Crystal; Symmetry; Theory; Result
HfW3; P4/mmm; PET-OMAD-S (machine-learned potential); "elastic constant C44 76.28 GPa; Poisson's ratio (Hill average) 0.355; longitudinal speed of sound in a polycrystal 4.244 km/s; transverse speed of sound in a polycrystal 2.013 km/s; elastic Debye temperature 264.4 K"
YGe2NbO8; I-4; PBEsol; "elastic constant C33 275.7 GPa; elastic constant C44 58.24 GPa; Poisson's ratio (Hill average) 0.334; longitudinal speed of sound in a polycrystal 7.175 km/s; transverse speed of sound in a polycrystal 3.584 km/s; elastic Debye temperature 546.0 K"